MgFeGaO4 in Imma, #74, start: r²SCAN by spin-polarised G0W0@r2SCAN -> energy of the lowest unoccupied d state above the CBM (G0W0 from r2SCAN) 0.00 eV